According to r²SCAN, an O atom (bonded to 2 Ga and 1 Zn; 3.13 Å from the defect) at an O vacancy holding one H (charge +1; as H on metal; the missing O was bonded to 3 In; nearest metals In at 2.1 Å, In at 2.2 Å, In at 2.6 Å, Ga at 2.7 Å and Ga at 3.2 Å) in a-In–Ga–Zn–O with cation ratio In:Ga:Zn = 2:1:3 (remark: not checked against measurements; a learned potential made the glass; without the cell's charged background, about 0.2 eV higher per unit of positive charge; with the core hole its sign may differ) has an initial-state contribution to the O 1s binding energy shift from the average over O atoms in the defect-free film of -0.45 eV and an O 1s binding energy shift in the initial-state approximation, relative to the same atom without the defect of 0.11 eV.

According to RPBE ΔSCF on r2SCAN+rVV10 geometries, a C atom (in C5H13O2Si; bonded to 2 H and 2 C) of reacted Si(nPr)(OMe)3 (split into C5H13O2Si (on W) and CH3O (on W)) on bare (110)-oriented tungsten surface (adsorbed at an areal density of 0.67/nm²) (remark: not checked against measurements; other products may be lower; a charge-transfer final state, so the main line may lie higher) has a core-level C 1s binding-energy shift (relative to C bonded to 2 H and 2 C in gaseous Si(nPr)(OMe)3, after adding the adsorbate-free surface's work function) of -0.82 eV.

At the CCSD(T)//ωB97X-D3(BJ) level, the gas-phase dissociation Ta(OMe)3 → Ta(OMe)2 + OCH3 (remark: not checked against measurements; a ground state's spin is unsure) shows a bond dissociation energy (BDE) at 0 K of 4.86 eV.

According to HSE06 on r2SCAN geometries, C on In's site at the In core of the 30° Shockley partial in InP [F-43m] (Burgers vector 1/6⟨112⟩, line along ⟨110⟩, glide plane (111), core structure: glide set, with its core atoms paired along the line, one defect per 16.7 Å of line) (remark: the same calculation in r2SCAN missed its lab check in Si; includes the potential of a charged line, which depends on the cell) has a segregation energy to the dislocation with E_F at VBM + 0.83 eV, sign chosen so that positive means attraction of 1.69 eV and a segregation energy to the dislocation with E_F at VBM + 1.33 eV, sign chosen so that positive means attraction of 1.46 eV.